| formula | symmetry | case | method | remark | γ_surf [J/m2] |
|---|---|---|---|---|---|
| Co₅Ge(312) surface | Cmme, No. 67 | - | r2SCAN | - | 1.89 |
| TaTi₂ScZn₂O₁₀(120) surface | Pbcm, No. 57 | - | r2SCAN | may be polar | 1.00 |
| ReNaN₂(0001) surface | P6₃/mmc, No. 194 | - | r2SCAN+rVV10 | - | 1.43 |
| Pt3AgSn4 | P63/mmc | (30-31) surface | r2SCAN+rVV10 | - | 1.33 |
| Fe₄ZrHfSi₂(201) surface | P4/mmm, No. 123 | ISPIN = 1 | PBEsol | may be polar | 2.89 |
| Nb₄Cu₅O₁₂(010) surface | C2/m, No. 12 | - | r2SCAN | - | 0.82 |
| TaAgO₃(11-1) surface | C2/c, No. 15 | - | r2SCAN | perhaps lowered by a distortion | 0.72 |
| SnI₂(0001) surface | P-3m1, No. 164 | - | r2SCAN+rVV10 | - | 0.10 |
| In₁₄Cd₉GeS₃₂(111) surface | C2/m, No. 12 | - | r2SCAN | may be polar | 0.52 |
| ReScCu₄Cs₂Te₄Se₄(11-2) surface | C2, No. 5 | - | r2SCAN | - | 0.23 |
| VBi₃O₇(01-1) surface | P-1, No. 2 | - | r2SCAN | - | 0.46 |
| Sn₃Be₂Se₃S₃Br₄(100) surface | P2/m, No. 10 | - | r2SCAN | - | 0.24 |